DFT results

Task: estimate the GGA-PBEsol result for a (001) superlattice of rutile TiO2 and SnO2 (3 and 3 cation planes in turn, stress-free, space group Amm2, the ideal rutile cell's axes a ≤ b) (remark: not checked against measurements).
Answer: lattice constant a 4.681 angstrom, lattice parameter b 4.681 angstrom, cell parameter along the c axis 3.092 angstrom, volume per formula unit 33.87 Å3 and maximum lattice angle deviation from 90° 0.3 degrees

Task: estimate the HSE result for zinc- and titanium-codoped wurtzite Al₀.₇₅Sc₀.₂₅N, with 8.33% and 8.33% of cation sites occupied, respectively (zero stress, one Al₂₈Sc₁₂Ti₄Zn₄N₄₈ special quasirandom structure (SQS)) (remark: not checked against measurements).
Answer: a 3.258 angstrom and unit-cell edge c 5.004 angstrom

Q: What does GGA-PBEsol give for Hf₀.₅Zr₀.₅O₂ in the polar orthorhombic Pca2_1 phase ((101) epitaxial film, -3% biaxial strain, alloy modeled by one Hf₁₆Zr₁₆O₆₄ SQS) (remark: not checked against measurements)?
A: The a is 5.244 angstrom, the lattice constant b is 4.883 angstrom and the unit-cell edge c is 5.048 angstrom.

Task: estimate the LDA result for zinc- and titanium-codoped wurtzite AlN, with 8.33% and 8.33% of cation sites occupied, respectively (zero stress, one Al₄₀Zn₄Ti₄N₄₈ special quasirandom structure (SQS)) (remark: not checked against measurements).
Answer: a 3.119 angstrom and unit-cell edge c 4.952 angstrom

Q: What does r²SCAN give for wurtzite ZnO doped with Al (12.5% of cation sites), charge-compensated by cation vacancies (6.25% of cation sites) (zero stress, one Zn₃₉Al₆O₄₈ special quasirandom structure (SQS)) (remark: not checked against measurements)?
A: The a is 3.215 angstrom and the unit-cell edge c is 5.158 angstrom.

Q: What does HSE give for calcium- and tin-codoped wurtzite GaN, with 12.5% and 12.5% of cation sites occupied, respectively (zero stress, one Ga₃₆Ca₆Sn₆N₄₈ special quasirandom structure (SQS)) (remark: not checked against measurements)?
A: The a is 3.302 angstrom and the unit-cell edge c is 5.303 angstrom.

Q: What does GGA-PBEsol give for rock salt GaN with Si on 6.25% of the cation sites and compensating vacancies on 2.08% of the cation sites (stress-free, one quasi-random Ga44Si3N48 cell) (remark: not checked against measurements)?
A: The a is 4.203 angstrom.

Task: estimate the r²SCAN result for LaHg3 (P63/mmc).
Answer: lattice constant a 6.904 angstrom and unit-cell edge length c 5.034 angstrom
In experiments on it, a = 6.822 Å (Ni3Sn type).

Q: What does LDA give for anatase TiO2 ((001) film clamped to the lattice of LaNiO3, space group I41/amd, the ideal anatase cell's axes a ≤ b) (remark: not checked against measurements)?
A: The lattice constant a is 3.759 angstrom, the lattice parameter b is 3.759 angstrom, the cell parameter along the c axis is 9.397 angstrom and the volume per formula unit is 33.19 Å3.

Q: What does r²SCAN give for Hf₀.₅Zr₀.₅O₂ (polar orthorhombic Pca2₁) doped with Ba on 3.12% of the cation sublattice and charge-balanced by vacancies on 1.56% of O sites ((111) epitaxial film, +1% biaxial strain, alloy modeled by one Zr₁₆Hf₁₅BaO₆₃ SQS) (remark: not checked against measurements)?
A: The a is 5.310 angstrom, the lattice constant b is 5.077 angstrom and the unit-cell edge c is 5.120 angstrom.

Task: estimate the r2SCAN+rVV10 result for TiO₂ (anatase, 8 f.u.) with Dy on 1 of the Ti sites and F on 1 of the O sites (minimum-energy configuration among those tried, stress σ = 0, SG Cm, ideal anatase axes a ≤ b) (remark: not checked against measurements; the anatase cell is probably only metastable).
Answer: lattice constant a 3.775 angstrom, lattice parameter b 3.817 angstrom, cell parameter along the c axis 10.036 angstrom, volume per formula unit 36.14 Å3 and maximum lattice angle deviation from 90° 0.6 degrees

Q: What does RPBE give for Al3 Ni1 (#62)?
A: The lattice constant a is 6.667 angstrom, the lattice parameter b is 7.4381 angstrom and the unit-cell edge length c is 4.8545 angstrom.
As measured, it has a = 6.61 Å (ε, oP16, on the paper's own axes).